First-principles data

a-WO₃ surface (4.1 OH nm⁻²) representing the native oxide of tungsten, reaction C2H3O2* + H* → AcOH at a full inhibitor layer of acetic acid (bound by AcOH + OH* → C2H3O2* + H2O; 3.4 per nm²), 1.46 nm² surface unit cell by HSE06-D3(BJ)//r2SCAN+rVV10 (remark: r2SCAN+rVV10 missed its lab check on layers' densities and losses; a higher saddle may lie on the way; one patch of a glass that a learned potential made) -> activation barrier 0.86 eV